4H-SiC, defect pair of C-site F and Si-site vanadium, 4H polytype, charge +1, spin 3/2, on the hexagonal site of C and the quasi-cubic site of Si, about C1 symmetry, nucleus: Si with 4 C at 1.85 to 1.89 Å, 3.16 Å from the atom with the most spin | PBEsol on HSE06 geometries (remark: this charge is never the stable one; a state with opposed spins is lower; the ground state is unsure; the isotropic part lacks core polarization) | isotropic ²⁹Si hyperfine coupling a -13.2 MHz | axial ²⁹Si hyperfine coupling b (A∥ = a + 2b) -0.74 MHz